DFT results

crystal & system & method & length of the new Ge-O bond in the product [Å] & length of the new Ge-H bond in the product [Å] \\
\hline
Ge(110):H (1 H per top Ge) & etch step (*Ge)(*GeH)2Ge(CH3) + H2O(g) → (*Ge)(*GeH)Ge(CH3)(OH) + *GeH2 (H2O breaking the Ge-Ge chain bond), cell area 1.36 nm² & r²SCAN+rVV10 & 1.80 & 1.53 \\